Computed values

compound	space group	system	functional	remark	result
monoclinic ZnAlSiN3	P21	-	PET-MAD-S 1.6 (machine-learned potential)	-	volume 10 Å³/atom
tetragonal Ba2ZrGeO6	P4/mmm	using the Ba2ZrSnO6 cell parameters	MS0	-	theoretical smallest direct gap 1.814 eV
BaRu2GeP	I4mm	-	GGA-PBEsol	-	density of states within about 0.2 eV of the Fermi level 0.421 states/eV per atom; shear modulus (Hill average) 52.45 GPa; Young's modulus (Hill average) 129.0 GPa; elastic constant C11 184.7 GPa; elastic constant C12 83.27 GPa; elastic constant C13 52.23 GPa
rhombohedral Bi3SbSe2Te4	R3m	+1.5% uniaxial deformation along [1-100], cell otherwise fixed	rVV10	without LO-TO splitting	top optical phonon 156 cm-1
hexagonal Ca3As2P	P-62m	-	GGA-PBEsol	-	energy of formation -1.1 eV/atom
rhombohedral Ca4N2HI	R-3m	-	HSE06	without LO-TO splitting	top optical phonon 797 cm-1
tetragonal ordered CsSrSb0.5As0.5	P4mm	-	mTASK	-	theoretical band gap 3.4 eV
monoclinic Na2LiAg2AuC6	C2	-	GGA-PBEsol	-	bulk modulus 34 GPa
SrCdH2O2F2	Pm	-	r2SCAN+D3(BJ)-ATM	-	theoretical smallest direct gap 3.793 eV
rhombohedral PbB2ZrO6	R-3	-	r²SCAN	-	energy of formation -2.7 eV/atom
KSnGaF6	P312	-	GGA-PBEsol	-	bulk modulus 57 GPa
chalcopyrite ZnSnN2	I-42d	+1% biaxial strain in the (001) plane	r²SCAN	-	volume 14 Å³/atom
CdZnS2	R3m	-2.4% uniaxial strain along [0001]	r²SCAN	-	lattice constant a 3.998 Å; lattice constant c 19.24 Å; density 4.525 g/cm³; mean distance to the nearest neighbour 2.375 Å; shortest distance from Zn to its first shell of neighbours 2.304 Å; longest distance from Zn to its first shell of neighbours 2.398 Å
hexagonal LaCdSi	P63/mmc	-	r²SCAN	-	lowest optical phonon at the zone centre (negative if imaginary) 61.31 cm⁻¹
Ba2MnZn2As2O2	I4/mmm	-0.5% biaxial strain in the (001) plane	AM05	-	net moment 0.5 μB/atom
tetragonal ordered ZnS0.25Te0.75	I-42m	-	r2SCAN+D4+SOC	-	hole mass (harmonic mean over directions) 0.242 m_e